First-principles data

We ran DFT-PBEsol on a (112̄0)-oriented InAlN₂ surface [P3m1] (d_slab = 6.6 Å) and found that its surface energy γ is 1.53 J m⁻².

We ran DFT-PBEsol on the (10-10) surface of H4NF [P63mc] (7.5 Å film) (remark: doubtful: it includes the strain energy of another functional's geometry) and found that its surface energy γ is 0.21 J m⁻².

When a (1 1 0)-oriented cristobalite-like GeSe₂ surface [I4̄2d] (d_slab = 6.1 Å) is calculated with DFT (r2SCAN) (remark: doubtful: it includes the strain energy of another functional's geometry), the surface energy γ is 0.55 J m⁻².

In experiments on Zn (P63/mmc), the mean surface energy is 0.83 J/m² (solid at melting point). When a (101̄0)-oriented hcp Zn surface [P6₃/mmc] (d_slab = 9.0 Å) is calculated with DFT (LDA) (remark: doubtful: it includes the strain energy of another functional's geometry), the surface energy γ is 1.48 J m⁻².

We ran DFT-PBEsol on the (010) surface of NbVO5 [Cm] (9.2 Å film) and found that its surface energy γ is 0.64 J m⁻².

We ran PET-OMat-S (machine-learned potential) on a (1 1 0)-oriented Fe₂PtPd surface [Pmmm] (d_slab = 4.3 Å) and found that its surface energy γ is 1.64 J m⁻².

We ran DFT (LDA) on a (1 0 0)-oriented KLaTi₂O₆ surface [I4̄2m] (d_slab = 11.1 Å) (remark: doubtful: it includes the strain energy of another functional's geometry) and found that its surface energy γ is 1.16 J m⁻².

We ran r2SCAN+D3(BJ)-ATM on a (112̄0)-oriented BP surface [R3̄m] (d_slab = 9.7 Å) and found that its surface energy γ is 2.29 J m⁻².

We ran SevenNet-l3i5 (machine-learned potential) on a (1 1 0)-oriented H₄FeO₂Cl₂ surface [C2/m] (d_slab = 5.8 Å) and found that its surface energy γ is 0.13 J m⁻².

We ran PET-MAD-S 1.6 (machine-learned potential) on a (112̄0)-oriented CaZnO₂ surface [R3̄m] (d_slab = 6.4 Å) and found that its surface energy γ is 1.37 J m⁻².

We ran WC on a (1 0 0)-oriented B11 TiCu surface (d_slab = 6.2 Å) (remark: doubtful: it includes the strain energy of another functional's geometry) and found that its surface energy γ is 2.29 J m⁻².

Measurements on SiO2 (quartz, P3121) find a mean surface energy of 0.78 J/m² (powder). When a (0001)-oriented α-quartz SiO₂ surface (d_slab = 9.2 Å) is calculated with DFT-PBE, the surface energy γ is 2.24 J m⁻².